Ca2Fe5B4 (Fmmm); r2SCAN; Drude plasma frequency 1.86 eV; v_F,rms 1.98 ×10⁵ m/s; product of resistivity and mean free path 31.7 ×10⁻¹⁶ Ω m²; lowest free-carrier plasma energy 1.57 eV; highest plasma frequency ω_p in any direction 2.00 eV; product of bulk resistivity and mean free path (ρ_0λ) along the optimal axis 27.2 ×10⁻¹⁶ Ω m²